Simulation summary

With DFT-r2SCAN, we obtain for slip by 1/2[1-10] on (111) in CdTe (cadmium telluride) (space group F-43m) (in the shuffle set, under 2% compressive biaxial strain in the plane) (remark: not checked against measurements) a γus (normal relaxation only) of 445 mJ/m², a fractional slip displacement at the energy maximum, relaxed only along the plane normal of 0.5 and an ideal shear strength (atoms relaxed only normal to the slip plane) of 3.34 GPa.

With PBEsol on r²SCAN geometries, we obtain for slip by 1/2[1-10] on (111) in AlN (aluminum nitride) (space group F-43m) (in the glide set) (remark: not checked against measurements) a γus (normal relaxation only) of 8109 mJ/m².

With PBEsol on r²SCAN geometries, we obtain for slip by [001] on (100) in V (space group Im-3m) (remark: not checked against measurements) a γus (normal relaxation only) of 2182 mJ/m².

With DFT-r2SCAN, we obtain for slip by 1/3[-1-123] on (11-22) in InN (space group P63mc) (between atomic planes 1.14 Å apart) (remark: not checked against measurements) a γus (normal relaxation only) of 2259 mJ/m², a fractional slip displacement at the energy maximum, relaxed only along the plane normal of 0.75 and an ideal shear strength (atoms relaxed only normal to the slip plane) of 23.17 GPa.

With HSE06 on r²SCAN geometries, we obtain for slip by 1/6[11-2] on (111) in ZnTe (zinc telluride) (space group F-43m) (in the glide set, under 2% tensile biaxial strain in the plane) (remark: not checked against measurements) a γus (normal relaxation only) of 552 mJ/m² and a GSFE at full slip (normal relaxation only) of 25.1 mJ/m².

With PBEsol on r²SCAN geometries, we obtain for slip by 1/3[-12-10] on (10-10) in BN (boron nitride) (space group P6_3mc) (between atomic planes 0.73 Å apart, between its closer planes) (remark: not checked against measurements) a γ_usf, relaxed parallel as well as perpendicular to the slip plane of 3409 mJ/m².

With HSE06 on r²SCAN geometries, we obtain for slip by 1/2[1-10] on (111) in InP (indium phosphide) (space group F-43m) (in the shuffle set, under 3% tensile strain along the plane's normal, counting the work against that constant stress) (remark: not checked against measurements; the cell has little or no gap) a γus (normal relaxation only) of 1069 mJ/m².

Calculations on slip by 1/3[-12-10] on (10-10) in CdSe (cadmium selenide) (space group P6_3mc) (between atomic planes 2.51 Å apart) with DFT-r2SCAN (remark: not checked against measurements) yield a γus (normal relaxation only) of 507 mJ/m², a fractional slip displacement at the energy maximum, relaxed only along the plane normal of 0.5 and an ideal shear strength (atoms relaxed only normal to the slip plane) of 3.95 GPa.

Calculations on slip by 1/6[11-2] on (111) in GaP (gallium phosphide) (space group F-43m) (in the glide set, with 2×10²⁰ free electrons per cm³) with HSE06 on r²SCAN geometries (remark: not checked against measurements) yield a γus (normal relaxation only) of 1440 mJ/m² and a GSFE at full slip (normal relaxation only) of 36.7 mJ/m².

Calculations on slip by 1/3[11-20] on (0001) in Ti2AlN (space group P6_3/mmc) (between atomic planes 2.24 Å apart) with LDA on r²SCAN geometries (remark: not checked against measurements) yield a γus (normal relaxation only) of 1731 mJ/m².

With DFT-r2SCAN, we obtain for slip by 1/2[1-10] on (111) in AlAs (space group F-43m) (in the glide set) (remark: not checked against measurements) a γus (normal relaxation only) of 3902 mJ/m², a fractional slip displacement at the energy maximum, relaxed only along the plane normal of 0.5 and an ideal shear strength (atoms relaxed only normal to the slip plane) of 35.86 GPa.

Calculations on slip by [010] on (101) in PtSi (platinum silicide) (space group Pnma) (between atomic planes 1.53 Å apart, axes b < a < c) with PBEsol on r²SCAN geometries (remark: not checked against measurements) yield a γus (normal relaxation only) of 829 mJ/m².